First-principles data

Calculations on a Ga atom (with a share of the trapped electrons; neighbours O at 1.86, 1.91 and 1.95 Å; nearest metal In at 2.60 Å; 2.54 Å from the defect) at an O vacancy holding one H (charge -1; as H on metal; the missing O was bonded to 2 In, 1 Ga and 1 Zn; nearest metals In at 2.0 Å, Zn at 2.0 Å, Ga at 2.5 Å, In at 2.6 Å and Zn at 3.1 Å) in amorphous phase of In-Ga-Zn-O with 1:3:6 cation stoichiometry with LAK ΔSCF on r2SCAN geometries (remark: not checked against measurements; a learned potential made the glass; the structure isn't a minimum in HSE06; metals trap two of the electrons, and in HSE06 such forms are almost never as stable as charge +1; includes a lasting rearrangement of the glass; without the cell's charged background, about 0.2 eV higher per unit of positive charge) yield a Ga 2p binding energy relative to the average for gallium in the defect-free film of -0.59 eV.
Calculations on a Ga atom (neighbours O at 1.81, 1.81, 1.83 and 1.88 Å; nearest metal Zn at 2.93 Å; 2.37 Å from the defect) at interstitial H (charge +1; as a hydroxyl; nearest metals Ga at 2.4 Å, Ga at 2.5 Å, Ga at 2.5 Å, Zn at 2.6 Å and Zn at 2.7 Å) in amorphous Ga-Zn oxide (Ga:Zn = 1:1) with r2SCAN ΔSCF (remark: not checked against measurements; a learned potential made the glass; without the cell's charged background, about 0.2 eV higher per unit of positive charge) yield a Ga 2p binding energy relative to the average for gallium in the defect-free film of 0.44 eV.
Calculations on a Ga atom (with a share of the trapped electrons; neighbours O at 1.89, 1.92, 2.09 and 2.28 Å; nearest metal In at 3.01 Å; 1.72 Å from the defect) at an O vacancy (charge 0; the missing O was bonded to 2 In and 1 Ga; nearest metals Ga at 1.7 Å, In at 2.0 Å, In at 2.5 Å, Zn at 2.9 Å and In at 3.0 Å) in a-InGaZnO4 model prepared by cooling at 270 K/ps with HSE06 ΔSCF on r2SCAN geometries (remark: not checked against measurements; a learned potential made the glass) yield a Ga 2p binding energy relative to the average for gallium in the defect-free film of -0.18 eV.
Calculations on a Ga atom (neighbours O at 1.82, 1.82 and 1.91 Å; H at 1.54 Å; nearest metal In at 3.01 Å; 1.54 Å from the defect) at interstitial H (charge -1; as H on metal; nearest metals Ga at 1.5 Å, Ga at 2.5 Å, In at 2.6 Å, In at 3.0 Å and In at 3.1 Å) in amorphous phase of In-Ga-Zn-O with 2:2:1 cation stoichiometry with HSE06 ΔSCF on r2SCAN geometries (remark: not checked against measurements; a learned potential made the glass; usually not the lowest form at this charge; includes a lasting rearrangement of the glass; without the cell's charged background, about 0.2 eV higher per unit of positive charge) yield a Ga 2p binding energy relative to the average for gallium in the defect-free film of -0.11 eV.
Calculations on a Ga atom (neighbours O at 1.85, 1.86, 1.86 and 1.90 Å; nearest metal Ga at 2.93 Å; 2.84 Å from the defect) at interstitial H (charge +1; as a hydroxyl; nearest metals Zn at 2.5 Å, Zn at 2.7 Å, Zn at 2.8 Å, Ga at 2.8 Å and Ga at 3.1 Å) in a-Ga-Zn-O (cation ratio Ga:Zn = 1:2) with HSE06 ΔSCF on r2SCAN geometries (remark: not checked against measurements; a learned potential made the glass; includes a lasting rearrangement of the glass; without the cell's charged background, about 0.2 eV higher per unit of positive charge) yield a Ga 2p binding energy relative to the average for gallium in the defect-free film of -0.05 eV.
With HSE06 ΔSCF on r2SCAN geometries, we obtain for a random atom in amorphous phase of In-Ga-Zn-O with 5:1:3 cation stoichiometry (free of defects) (remark: not checked against measurements; a learned potential made the glass) a mean Ga 2p binding energy of 8 sites minus that of all Ga atoms in the defect-free film of -0.04 eV, a Ga 2p core-level binding energy shift relative to the Ga average in the defect-free film (minimum over 8 sites) of -0.53 eV, a XPS binding-energy shift of Ga 2p from the gallium average in the defect-free film (highest value among 8 sites) of 0.35 eV, a dispersion (1 s.d.) of gallium 2p core-level shifts among 8 sites of 0.29 eV, a mean In 3d binding energy of 8 sites minus that of all In atoms in the defect-free film of -0.05 eV and an In 3d core-level binding energy shift relative to the In average in the defect-free film (minimum over 8 sites) of -0.25 eV.
Calculations on a Ga atom (neighbours O at 1.82, 1.86, 1.87 and 1.88 Å; nearest metal Ga at 2.74 Å) in amorphous In-Ga-Zn oxide (In:Ga:Zn = 2:1:3) (defect-free, quenched sample 1) with LAK ΔSCF on r2SCAN geometries (remark: not checked against measurements; a learned potential made the glass) yield a Ga 2p binding energy relative to the average for gallium in the defect-free film of 0.08 eV.
With r2SCAN ΔSCF on HSE06 geometries, we obtain for a Ga atom (bonded to 3 O at 1.79 to 1.85 Å and 1 F at 1.90 Å; bonded to the added F; 2.7 Å into the amorphous InGaZnO4 from the interface) at an O vacancy with added F (charge +1; 1.3 Å into the amorphous InGaZnO4 from the interface) in a stack of amorphous SiO2 film on amorphous InGaZnO4 (remark: atoms' shifts narrowly missed their lab check; one small model of the interface; includes a wider rearrangement of the stack) a Ga 2p CLS vs. mean BE inside defect-free a-InGaZnO4 of 0.52 eV.
With r2SCAN ΔSCF on HSE06 geometries, we obtain for a Ga atom (bonded to 3 N at 1.87 to 1.89 Å; 2.3 Å from the defect's centre; 1.0 Å into the GaN from the interface at the Ga face (0001) of GaN) at an O vacancy (charge +2; 1.2 Å into the amorphous SiO2 from the interface at the Ga face (0001) of GaN) in a stack of SiO2/GaN system (polar GaN orientations) (remark: atoms' shifts narrowly missed their lab check; one small model of the interface; atoms move off their sites) an EB(Ga 2p) − ⟨EB⟩(Ga 2p inside defect-free GaN) of 1.71 eV.
With r2SCAN ΔSCF, we obtain for a Ga atom (with a share of the trapped electrons; neighbours O at 1.89, 1.91 and 1.94 Å; nearest metal Zn at 2.70 Å; 1.74 Å from the defect) at an O vacancy (charge 0; the missing O was bonded to 2 In, 1 Ga and 1 Zn; nearest metals Zn at 1.7 Å, Ga at 1.7 Å, In at 2.6 Å, In at 3.0 Å and In at 3.7 Å) in amorphous phase of In-Ga-Zn-O with 3:2:1 cation stoichiometry (remark: not checked against measurements; a learned potential made the glass) a Ga 2p binding energy relative to the average for gallium in the defect-free film of -0.72 eV.
Calculations on C on O's site next to Ge on Ga's site in beta-Ga2O3 (C2/m) (charge -1, on the O site with 4 Ga at 1.87 to 2.07 Å and the Ga site with 4 O at 1.84 to 1.87 Å, atom: Ga with 1 C at 1.95 Å and 5 O at 1.96 to 2.23 Å, 1.9 Å from the defect) with PBEsol ΔSCF on r2SCAN geometries (remark: such values missed their lab check, which had only other elements) yield a Ga 2p BE shift referenced to the same crystallographic site in the pristine host of -1.04 eV and a Ga 2p binding energy minus its site-averaged value in the defect-free lattice of -1.11 eV.
Calculations on a Ga atom (neighbours O at 1.87, 1.89 and 1.90 Å; H at 1.56 Å; nearest metal Ga at 2.93 Å; 1.56 Å from the defect) at an O vacancy holding two H (charge +2; as one H on metal and a hydroxyl; the missing O was bonded to 1 In, 1 Ga and 2 Zn; nearest metals Ga at 1.7 Å, Zn at 2.1 Å, Zn at 2.3 Å, In at 2.8 Å and Ga at 3.5 Å) in amorphous phase of In-Ga-Zn-O with 1:3:2 cation stoichiometry with r2SCAN ΔSCF (remark: not checked against measurements; a learned potential made the glass; without the cell's charged background, about 0.2 eV higher per unit of positive charge) yield a Ga 2p binding energy relative to the average for gallium in the defect-free film of 0.74 eV.
With r2SCAN ΔSCF, we obtain for a Ga atom (with a share of the trapped electrons; neighbours O at 1.94, 2.00 and 2.02 Å; nearest metal Zn at 2.40 Å; 3.71 Å from the defect) at interstitial H (charge -1; as a hydroxyl; nearest metals Ga at 2.4 Å, Ga at 2.6 Å, Ga at 2.6 Å, Ga at 2.8 Å and Zn at 2.8 Å) in a-Ga-Zn-O (cation ratio Ga:Zn = 5:1) (remark: not checked against measurements; a learned potential made the glass; it may ionize in a larger cell; metals trap two of the electrons, and in HSE06 such forms are almost never as stable as charge +1; includes a lasting rearrangement of the glass; without the cell's charged background, about 0.2 eV higher per unit of positive charge) a Ga 2p binding energy relative to the average for gallium in the defect-free film of -1.01 eV.
Calculations on a Ga atom (neighbours O at 1.80, 1.83 and 1.86 Å; H at 1.70 Å; nearest metal Ga at 3.18 Å; 1.7 Å from the defect) at an O vacancy holding two H (charge +2; as one H on metal and a hydroxyl; the missing O was bonded to 1 In and 2 Ga; nearest metals Ga at 1.8 Å, Ga at 1.9 Å, In at 2.4 Å, Ga at 3.4 Å and In at 3.8 Å) in amorphous In-Ga oxide (In:Ga = 1:1) with HSE06 ΔSCF on r2SCAN geometries (remark: not checked against measurements; a learned potential made the glass; without the cell's charged background, about 0.2 eV higher per unit of positive charge) yield a Ga 2p binding energy relative to the average for gallium in the defect-free film of 0.84 eV.
Calculations on a Ga atom (with a share of the trapped electrons; neighbours O at 1.83, 1.88 and 2.03 Å; nearest metal In at 2.70 Å; 2.69 Å from the defect) at an O vacancy holding one H (charge -1; as H on metal; the missing O was bonded to 1 In and 2 Ga; nearest metals Ga at 1.8 Å, In at 2.0 Å, Ga at 2.7 Å, Ga at 3.0 Å and Ga at 3.5 Å) in a-In-Ga-O (cation ratio In:Ga = 3:1) with HSE06 ΔSCF on r2SCAN geometries (remark: not checked against measurements; a learned potential made the glass; it may ionize in a larger cell; metals trap two of the electrons, and in HSE06 such forms are almost never as stable as charge +1; without the cell's charged background, about 0.2 eV higher per unit of positive charge) yield a Ga 2p binding energy relative to the average for gallium in the defect-free film of -0.66 eV.
With HSE06 ΔSCF on r2SCAN geometries, we obtain for a Ga atom (with a share of the trapped electrons; neighbours O at 1.85, 1.88 and 1.91 Å; nearest metal Zn at 2.72 Å; 1.71 Å from the defect) at an O vacancy (charge 0; the missing O was bonded to 1 In, 1 Ga and 2 Zn; nearest metals Ga at 1.7 Å, Zn at 1.8 Å, Zn at 1.9 Å, In at 2.6 Å and Ga at 3.3 Å) in amorphous phase of In-Ga-Zn-O with 3:1:2 cation stoichiometry (remark: not checked against measurements; a learned potential made the glass) a Ga 2p binding energy relative to the average for gallium in the defect-free film of -0.10 eV.